Calculated properties

GeVO2 (R-3m) was studied in r²SCAN, where its crystallographic density Dx equals 5.43 g cm⁻³, its decomposition energy ΔEd (compound minus competing phases) equals 184 meV per atom, its energy of cohesion equals 5.38 eV atom⁻¹ and its DOS at EF equals 0.18 per eV per atom.